First-principles data

CdZn2Se3 [Cmc2_1] / r2SCAN+rVV10 / shear modulus: 23 GPa / Young's modulus: 61 GPa